Simulation summary

With r2SCAN with half a core hole, we obtain for an O atom (neighbours Ga at 1.88 Å (which has 4 O), In at 2.08 Å (5 O), Zn at 2.28 Å (5 O), In at 2.36 Å (6 O)) in InGaZnO4 (amorphous, quench rate = 270 K/ps) (defect-free, quenched sample 7, 1 eV broadening, energy scale calibrated to ZnO's measured peak) (remark: not checked against measurements; a learned potential made the glass) an O K-edge absorption intensity at the top of peak 1 of 2 (as a cross section) of 1.01 Mb and an O K-edge XANES peak height (absolute cross section, 2nd of 2 peaks) of 0.87 Mb.

With r2SCAN with half a core hole, we obtain for an O atom (neighbours Ga at 1.83 Å (which has 4 O), Zn at 1.96 Å (4 O), Zn at 2.00 Å (4 O)) in amorphous gallium zinc oxide with an atomic Ga:Zn ratio of 2:1 (defect-free, quenched sample 4, 1 eV broadening, energy scale calibrated to ZnO's measured peak) (remark: not checked against measurements; a learned potential made the glass) an O K-edge absorption intensity at the top of peak 1 of 2 (as a cross section) of 1.28 Mb and an O K-edge XANES peak height (absolute cross section, 2nd of 2 peaks) of 1.11 Mb.

With r2SCAN with half a core hole, we obtain for an O atom (neighbours In at 2.13 Å (which has 6 O), In at 2.13 Å (6 O), In at 2.14 Å (5 O), In at 2.45 Å (6 O)) in amorphous indium gallium oxide with an atomic In:Ga ratio of 2:1 (defect-free, quenched sample 7, 1 eV broadening, energy scale calibrated to ZnO's measured peak) (remark: not checked against measurements; a learned potential made the glass) an O K-edge absorption intensity at the top of peak 1 of 3 (as a cross section) of 1.15 Mb, an O K-edge XANES peak height (absolute cross section, 2nd of 3 peaks) of 0.95 Mb and a σ_peak (O K-edge XAS, peak 3 of 3) of 0.45 Mb.